Simulation summary

| Crystal | Symmetry | Method | Cd–neighbour distance averaged over the 14 closest atoms [angstrom] |
|---|---|---|---|
| Mg2Hf2ZnCd3 | Fmmm | r2SCAN meta-GGA | 3.157 |